{"formula": "C10H12FeN6O2PdS4", "sg": "P-1", "case": "(10-1) surface, ending in H over CN (out of CHN), N, 2 H, half a plane of C, 2 C, half a plane of H, H, C, N, CH (out of CHN) and HS, from the bulk band edges", "xc": "HSE06", "conduction band minimum below the vacuum level [eV]": 4.79}
{"formula": "Tb3Cu3Sb4", "sg": "I-43d", "case": "(110) surface, ending in half a plane of Sb over TbCu, from the bulk band edges", "xc": "HSE06", "remark": "4f levels left out", "IP [eV]": 4.92}
{"formula": "ZnP4", "sg": "P41212", "case": "As on P's site, site 8b at 0.01 0.9 0.13, in the growth that favours it most", "xc": "r2SCAN with HSE06 band edges", "formation energy with the Fermi level at midgap [eV]": 0.22}
{"formula": "Ga8SbAs7", "sg": "F-43m", "case": "C_As center, 24g site at (0.0, 0.25, 0.25), under growth conditions most favorable to the defect", "xc": "r2SCAN with HSE06 band edges", "formation energy with the Fermi level at midgap [eV]": 1.69}
{"formula": "AgPO3(10-2) slab", "sg": "P2_1/c", "case": "terminated by O over O and AgO, from the bulk band edges", "xc": "r²SCAN", "IP [eV]": 6.89}
{"formula": "monoclinic Ga2O3", "case": "Ti_Ga-H_i associate", "xc": "HSE06", "Eb for Fermi level at the host's own trapped hole's level (> 0 is attractive) [eV]": -0.37, "Eb for EF at midgap (> 0 is attractive) [eV]": -0.37, "Eb for EF at the CBM (> 0 is attractive) [eV]": 0.02, "Eb for neutral defects (> 0 is attractive) [eV]": 0.02}
{"formula": "Ba3Al2N4", "sg": "Pnna", "case": "(100) surface, ending in 2 Ba over 2 N and 2 N, from the bulk band edges", "xc": "HSE06", "remark": "The ionisation energy lies outside the usual range, so it may be wrong", "conduction band minimum below the vacuum level [eV]": -1.20}
{"formula": "tetragonal double perovskite Ba2YTaO6", "case": "V_Y center", "xc": "r2SCAN with HSE06 band edges", "remark": "further charges may be stable", "number of unpaired electrons in the +3 charge state": 0.00, "number of unpaired electrons in the +2 charge state": 1, "number of unpaired electrons in the -3 charge state": 0.00}
{"formula": "BaZnBi2(103) slab", "sg": "I4/mmm", "case": "terminated by a half-occupied layer of Bi over Ba", "xc": "r2SCAN+rVV10", "average surface stress (fxx + fyy)/2 (positive in tension) [N/m]": 0.3}
{"formula": "4H-SiC", "case": "V_Si center", "xc": "HSE06", "remark": "v_Si(+1) can rearrange into a lower defect; v_Si can rearrange into a lower defect; at or just beyond a band edge in HSE06", "(+/0) donor level above the valence band [eV]": 0.00, "(+/0) donor level below the conduction band [eV]": 3.14}
{"formula": "GaP", "sg": "F-43m", "case": "C migration by the interstitial mechanism, zinc-blende, charge +2", "xc": "HSE06", "ΔEm for 3D migration [eV]": 1.32}
{"formula": "Ba2Sc2O5(110) slab", "sg": "C2/c", "case": "terminated by a half-occupied layer of O over O and Ba, from the bulk band edges", "xc": "HSE06", "conduction band minimum below the vacuum level [eV]": 0.91}
{"formula": "Ca3Cu2Zn2As4", "sg": "P-3m1", "case": "V_Ca center, 2c site (0, 0, 0.27), most favorable growth conditions for this defect", "xc": "r2SCAN with HSE06 band edges", "formation energy with the Fermi level at midgap [eV]": -0.22}
{"formula": "rock-salt ZrN", "sg": "Fm-3m", "case": "diffusion of zirconium-site titanium via zirconium vacancies", "xc": "r²SCAN", "remark": "The lowest form has the vacancy as far from the guest as the definition allows, so they may repel, and be kept together only by the definition", "ΔEm for 3D migration [eV]": 3.95, "peak energy of the highest guest-atom jump [eV]": 3.43}
{"formula": "Cd4Te3S(100) slab", "sg": "Pmn2_1", "case": "terminated by Cd2TeS over Cd and, on the other side, terminated by Cd over 2 Te", "xc": "r2SCAN+rVV10", "average surface formation energy [J m⁻²]": 0.37, "mean direction-averaged surface stress (tensile positive) [N/m]": 0.3}
{"formula": "rutile TiO2", "sg": "P4_2/mnm", "case": "Rh_Ti center", "xc": "DD-RSH-CAM", "remark": "further charges may be stable", "(+/0) donor level above the valence band [eV]": 0.89, "(+/0) donor level below the conduction band [eV]": 3.18, "(0/-) acceptor level above the valence band [eV]": 1.35, "(0/-) acceptor level below the conduction band [eV]": 2.72, "(-/2-) double acceptor level above the valence band [eV]": 3.58, "(-/2-) double acceptor level below the conduction band [eV]": 0.49}
{"formula": "Y2(CN2)3", "sg": "R-3c", "case": "P_N center, chemical potential limit: equilibrium with host decomposition phases", "xc": "r2SCAN with HSE06 band edges", "remark": "further charges may be stable", "formation energy (charge +4, Fermi level at VBM) [eV]": 0.19, "formation energy (charge +3, Fermi level at VBM) [eV]": 0.95, "formation energy (charge +2, Fermi level at VBM) [eV]": 0.83, "formation energy (charge +1, Fermi level at VBM) [eV]": 1.96, "formation energy (charge 0, Fermi level at VBM) [eV]": 3.20, "formation energy (charge -1, Fermi level at VBM) [eV]": 7.81}
{"formula": "Sr2Bi2O2Se3", "sg": "C2/m", "case": "Sn on Bi's site", "xc": "HSE06", "remark": "further charges may be stable", "(+/-) transition level above the valence band [eV]": 0.53, "(+/-) transition level below the conduction band [eV]": 1.16}
{"formula": "DyScSb", "sg": "P4/nmm", "case": "(101) surface, ending in Sb over Sc", "xc": "r2SCAN+rVV10", "γ_surf [J m⁻²]": 1.48}
{"formula": "Na2Ga2GeO6", "sg": "C2/m", "case": "N_O center, Wyck. 4i, x/a = 0.25, y/b = 0, z/c = 0.31", "xc": "r2SCAN with HSE06 band edges", "photoluminescence linewidth at room temperature for recombination of a conduction-band electron with the defect in charge state 0 [eV]": 0.69}
{"formula": "Pt2CuAl(100) slab", "sg": "P4/mmm", "case": "terminated by PtAl over PtCu", "xc": "r²SCAN", "work function [eV]": 4.94}
{"formula": "Ba5Se4S", "sg": "Immm", "case": "N_S center, under the most favorable growth conditions for the defect", "xc": "r2SCAN+rVV10 with HSE06 band edges", "formation energy (charge +3, Fermi level at VBM) [eV]": 0.12, "formation energy (charge +2, Fermi level at VBM) [eV]": -0.16, "formation energy (charge 0, Fermi level at VBM) [eV]": 1.59, "formation energy (charge -1, Fermi level at VBM) [eV]": 3.35}
{"formula": "ZnMoTeO6", "sg": "P2_12_12", "case": "Al_Zn center", "xc": "DD-RSH-CAM", "remark": "further charges may be stable", "(+/0) donor level above the valence band [eV]": 4.00, "(+/0) donor level below the conduction band [eV]": 1.02}
{"formula": "TiGe2(0001) slab", "sg": "P6_222", "case": "terminated by TiGe2 over TiGe2", "xc": "r²SCAN", "work function [eV]": 4.09}
{"formula": "Rb2ZnH4", "sg": "Pnma", "case": "Li_Zn center, chemical potential limit: equilibrium with host decomposition phases", "xc": "r2SCAN with HSE06 band edges", "formation energy (charge +1, Fermi level at VBM) [eV]": -1.05, "formation energy (charge 0, Fermi level at VBM) [eV]": 2.15, "formation energy (charge -1, Fermi level at VBM) [eV]": 4.37}
{"formula": "diamond (C)", "case": "Mg_C-S_C associate", "xc": "HSE06", "Eb for EF at the VBM (> 0 is attractive) [eV]": 1.15, "Eb for EF at midgap (> 0 is attractive) [eV]": 5.66, "Eb for EF at the CBM (> 0 is attractive) [eV]": 1.77, "Eb for neutral defects (> 0 is attractive) [eV]": 7.33}
{"formula": "Hf2ON2", "sg": "I4/mmm", "case": "Fe_Hf center", "xc": "r2SCAN with HSE06 band edges", "number of unpaired electrons in the 0 charge state": 4, "number of unpaired electrons in the -1 charge state": 5, "number of unpaired electrons in the -2 charge state": 4}
{"formula": "Gd3CuSiS7(10-10) slab", "sg": "P6_3", "case": "terminated by S over S and Gd, from the bulk band edges", "xc": "HSE06", "conduction band minimum below the vacuum level [eV]": 3.64}
{"formula": "BaZr0.75Bi0.25O3", "sg": "Pm-3m", "case": "random alloy", "xc": "r²SCAN", "mean first-shell distance R for Zr–O pairs [Å]": 2.11, "mean first-shell distance R for Bi–O pairs [Å]": 2.20}
{"formula": "Ca0.7Ba1.3CuO3", "sg": "Immm", "case": "chemically disordered alloy", "xc": "r²SCAN", "V/N [Å3/atom]": 15.5}
{"formula": "orthorhombic GeS", "sg": "Pnma", "case": "N on S's site", "xc": "r2SCAN+rVV10 with HSE06 band edges", "(0/-) acceptor level above the valence band [eV]": 0.27, "(0/-) acceptor level below the conduction band [eV]": 1.42}
{"formula": "KNaSmTaO5", "sg": "P4/nmm", "case": "Mg on Sm's site", "xc": "HSE06", "remark": "4f levels left out", "(+/-) transition level above the valence band [eV]": 1.20, "(+/-) transition level below the conduction band [eV]": 3.87}